When vanadium(III) oxyfluoride (VOF) (Pnma) is calculated with MACE-MPA-0 (machine-learned potential), the V/N is 10.3 Å³/atom.

When EuPd2Ge2 (P4/nmm) (+1.5% biaxial strain in the (110) plane) is calculated with PBE, the V/N is 19.8 Å³/atom.

We ran PBEsol on ScLiAg2Cl6 (Fm-3m) (6 GPa) and found that its electron effective mass is 0.30 m_0.

We ran PBE on Hf2SrBaO6 (Fm-3m) and found that its ΔHf is -3.35 eV per atom.